Calculated properties

1. CSi₂ (P3m1, no. 156): GGA-PBEsol density of states within about 0.4 eV of the Fermi level 0.207 states/eV per atom
2. PbSiGe6 (Amm2), +1.6% uniaxial strain along [010], other dimensions held: PBEsol+D3 energy relative to the unstrained cell 2.187 meV/atom, uniaxial stress, positive in tension 1.758 GPa
3. K2NiF4-type C2S (I4/mmm, no. 139), (110) plane strained biaxially by +2%: vdW-DF-cx electron effective mass 0.64 m_e
4. La₂SSe₂ (P6̄m2, no. 187), (101̄0) plane strained biaxially by -2.4%: GGA-PBE (remark: without LO-TO splitting) highest zone-center phonon 309 cm-1
5. rocksalt niobium mononitride, P = 4 GPa: WC density of states within about 0.2 eV of the Fermi level 0.452 states/eV per atom, mean Fermi velocity 8.556 10⁵ m/s
6. Si₉Sn₇ (R3m, no. 160), (0001) plane strained biaxially by -4.5%: GGA-PBEsol lattice constant a 3.992 Å, lattice constant c 84.81 Å, density 4.612 g/cm³, mean distance to the nearest neighbour 2.452 Å, shortest distance from Sn to its first shell of neighbours 2.513 Å, longest distance from Sn to its first shell of neighbours 2.805 Å
7. CNaPTi₂ (P4mm, no. 99): MACE-MPA-0 (machine-learned potential) (remark: without LO-TO splitting) highest zone-center phonon 459 cm-1
8. CoCuIn₃ (P3m1, no. 156): GGA-PBEsol density of states within about 0.2 eV of the Fermi level 0.416 states/eV per atom
9. SrTi2SnS6 (P4/mmm): PET-OMAD-S (machine-learned potential) volume 21 Å³/atom
10. As₂GaIn (C2, no. 5), P4̄m2 atomic arrangement: PBE+D3 (remark: doubtful: it includes the strain energy of another functional's geometry) energy relative to the C2 order 7.772 meV/atom
11. Hg3Sb2 (Pn-3m): PBE+D4 (remark: doubtful) density of states within about 0.2 eV of the Fermi level 0.458 states/eV per atom
12. cadmium telluride: GW (G₀W₀@LDA) calculated band gap 1.2 eV [measured: band gap 1.45 eV (cubic)]
13. GeHf₂Si₃ (C2, no. 5): DFT-LDA density of states within about 0.2 eV of the Fermi level 0.299 states/eV per atom
14. BHf₄Mo₂N (P3̄m1, no. 164), P = 8 GPa: GGA-PBE volume 15 Å³/atom
15. Zr2WMo3N6 (P3m1), -2% biaxial strain in the (11-20) plane: r2SCAN meta-GGA volume 10 Å³/atom
16. Pt₂Se₆Sn (P3̄m1, no. 164): PBE+D3(BJ) density of states within about 0.2 eV of the Fermi level 0.168 states/eV per atom
17. GeO₆Ti₂ (C222, no. 21): vdW-DF-C09 (remark: doubtful) hole mass (harmonic mean over directions) 2.286 m_e
18. AuO₆ScSn₂ (Pmm2, no. 25): PET-MAD-S 1.6 (machine-learned potential) volume 13 Å³/atom
19. InNi₂O₆Sb (R3, no. 146), +3% biaxial strain parallel to (0001), zero out-of-plane strain: GGA-PBE (remark: doubtful: the gap is so narrow that the bands may be crossed or inverted) calculated smallest direct gap 0.178 eV
20. GePbSSe (Pmc2₁, no. 26), (010) plane strained biaxially by -1.5%: HSE06@PBE calculated smallest direct gap 1.408 eV
21. B₂CrZr₂ (P4/mbm, no. 127), (001) plane strained biaxially by +3%: PW91 (remark: not the ground state) magnetic moment 0.2 μB/atom
22. O₆Si₂Sn (C2, no. 5), uniaxially strained by +1% along [001]: rigid-ion Morse (force field) volume 15 Å³/atom
23. Ba₂O₉PbSn₃ (P4/mmm, no. 123), +3.6% shear, axes [100] and [001]: GGA-PBE mean distance to the nearest neighbour 2.239 Å, shortest distance from Ba to its first shell of neighbours 2.906 Å, longest distance from Ba to its first shell of neighbours 3.005 Å
24. Ba2ZrTiO6 (P4/mmm): SevenNet-l3i5 (machine-learned potential) volume 14 Å³/atom
25. BaCa₂Sb₂ (P3̄m1, no. 164): GGA-PBEsol formation energy -1.1 eV/atom
26. Co₆MoW (P6̄m2, no. 187), (0001) plane strained biaxially by +1%: r2SCAN meta-GGA magnetic moment 0.4 μB/atom
27. antiperovskite Fe₃GaN, AFM, alternating (111) planes: revPBE calculated band gap 0.0 eV
28. IrNi (Pm3̄m, no. 221), P = 1.5 GPa: GGA-PBEsol lattice constant a 2.897 Å, density 17.14 g/cm³, mean distance to the nearest neighbour 2.509 Å, mean distance from the Ir site to its 8 nearest neighbours 2.509 Å
29. 4H-zinc sulphide: DFT-LDA electron effective mass 0.17 m_e [measured: ZnS (phase not stated): electron mass 0.28 m_e (300 K)]
30. Sr2GaBiO6 (Fm-3m), on the lattice of Sr2GaTaO6: GGA-PBEsol (remark: doubtful) longitudinal speed of sound in a polycrystal 6.501 km/s, transverse speed of sound in a polycrystal 3.634 km/s, elastic Debye temperature 522.3 K
31. FeNi₂ (Cmcm, no. 63): MACE-MPA-0 (machine-learned potential) volume 11 Å³/atom
32. Pb2TiSnO6 (Fm-3m): GGA-PBEsol electron effective mass 0.28 m_e